Calculations on V_N near the interfaces of Si3N4 on polar-terminated Al0.25Ga0.75N (in Al0.25Ga0.75N, 0.8 Å from interface 2 (Al0.25Ga0.75N (000-1), N face, against Si3N4), 3 Ga + 1 Si neighbours) with DFT-HSE06 (remark: one site in one model; a metastable level; this method missed its lab check) yield a (+3/+2) charge transition level above the VBM of Al0.25Ga0.75N of 1.00 eV, a trap level (+3/+2) below EC of Al0.25Ga0.75N of 2.72 eV, a defect level (+3/+2) above EV of a-Si3N4 of 0.52 eV, a separation between the amorphous Si3N4 conduction-band edge and the +3/+2 trap level, EC − Et of 3.93 eV, a (+2/+1) charge transition level above the VBM of Al0.25Ga0.75N of 0.49 eV and a trap level (+2/+1) below EC of Al0.25Ga0.75N of 3.24 eV. Calculations on interstitial H near the interface of Al2O3 on Al0.25Ga0.75N(0001) (3.8 Å into the amorphous Al2O3 from interface 1, the Ga face, (0001), of Al0.25Ga0.75N against Al2O3, bonded to 1 O at charge +1, bonded to 2 Al at charge -1) with TASK (remark: one site in one model; one charge is only metastable; its depth differs with its charge; the same calculation in HSE06 missed its lab check) yield a (+1/0) charge transition level above the VBM of Al0.25Ga0.75N of 4.28 eV.